DFT results

Within DFT-r2SCAN, dihafnium nitride (space group I4$_{1}$/amd) is found to have a DOS(E$_{F}$) (with SOC) of 0.44 per eV per atom and a cohesive energy including spin-orbit coupling of 6.93 eV/atom.